{"formula": "ordered Hf₀.₅Ti₀.₅O₂", "sg": "#88", "xc": "revPBE", "remark": "doubtful: it includes the strain energy of another functional's geometry", "formation energy referenced to the P42/nmc phases of HfO₂ and TiO₂ [meV/atom]": -56.40}
{"formula": "ordered Hf₀.₂₅Ti₀.₇₅O₂", "sg": "#121", "xc": "DFT (PBE)", "remark": "doubtful: it includes the strain energy of another functional's geometry", "formation energy referenced to the P42/nmc phases of HfO₂ and TiO₂ [meV/atom]": -11.33}